Calculated properties

| formula | symmetry | case | method | result |
|---|---|---|---|---|
| titanium nitride (TiN) | Fm3̄m | under uniaxial compression along [111], all other stress components relaxed | r2SCAN | min. Ti-N distance at max. stress (neighbors defined at zero strain) 2.1 Å; longest Ti-N distance at maximum stress among pairs that are neighbours in the undeformed lattice 2.10 Å |
| gaseous Ti(NMe2)3(hfac) | - | hfac: hexafluoroacetylacetonato | PBE0-D3(BJ) | closest Ti-N separation between the central atom and its ligands 1.871 Å; max. Ti-N bond length (central atom to ligand) 1.901 Å; closest Ti-O separation between the central atom and its ligands 2.091 Å; max. Ti-O bond length (central atom to ligand) 2.166 Å; IAO atomic charge at the Ti centre 1.34 e; central-atom Ti charge from Bader charge analysis 2.15 e |
| gaseous Ti(NH2)2(NMe2)2 | - | - | PBE0-D3(BJ) | closest Ti-N separation between the central atom and its ligands 1.882 Å; max. Ti-N bond length (central atom to ligand) 1.905 Å; IAO atomic charge at the Ti centre 1.36 e; central-atom Ti charge from Bader charge analysis 2.15 e |
| gaseous [Ti(NH2)4]2 | - | - | PBE0-D3(BJ) | closest Ti-N separation between the central atom and its ligands 1.904 Å; max. Ti-N bond length (central atom to ligand) 2.390 Å; IAO atomic charge at the Ti centre 1.46 e; central-atom Ti charge from Bader charge analysis 2.24 e; M···M distance (M = central atom) 2.948 Å |
| gaseous Ti(NMe2)4(AsH3) | - | - | PBE0-D3(BJ) | closest Ti-N separation between the central atom and its ligands 1.889 Å; max. Ti-N bond length (central atom to ligand) 1.915 Å; Ti-As bond length (central atom to ligand) 4.036 Å; IAO atomic charge at the Ti centre 1.32 e; central-atom Ti charge from Bader charge analysis 2.12 e |
| gaseous TiH(NHMe)3⁺ | - | doublet, rearranged, cation of: hydridotris(methylamido)titanium | ωB97X-D3(BJ) | closest Ti-N distance 1.856 Å |
| gaseous Ti(NMe2)3(OAc) | - | - | PBE0-D3(BJ) | closest Ti-N separation between the central atom and its ligands 1.872 Å; max. Ti-N bond length (central atom to ligand) 1.899 Å; closest Ti-O separation between the central atom and its ligands 2.117 Å; max. Ti-O bond length (central atom to ligand) 2.198 Å; IAO atomic charge at the Ti centre 1.36 e; central-atom Ti charge from Bader charge analysis 2.15 e |
| gaseous Ti(NEt2)2⁺ | - | doublet, rearranged, cation of: bis(diethylamido)titanium | ωB97X-D3(BJ) | closest Ti-N distance 1.855 Å |
| gaseous Ti(NMe2)3(iPr-amd) | - | iPr-amd: N,N'-diisopropylacetamidinato | PBE0-D3(BJ) | closest Ti-N separation between the central atom and its ligands 1.889 Å; max. Ti-N bond length (central atom to ligand) 2.236 Å; IAO atomic charge at the Ti centre 1.34 e; central-atom Ti charge from Bader charge analysis 2.16 e |
| gaseous [Ti(NHMe)4]2 | - | - | PBE0-D3(BJ) | closest Ti-N separation between the central atom and its ligands 1.914 Å; max. Ti-N bond length (central atom to ligand) 2.463 Å; IAO atomic charge at the Ti centre 1.35 e; central-atom Ti charge from Bader charge analysis 2.17 e; M···M distance (M = central atom) 2.947 Å |